Task: estimate the rev-vdW-DF2 result for BePb4SSe4 (I4mm) (at 4.5 GPa).
Answer: volume 24 Å^3/atom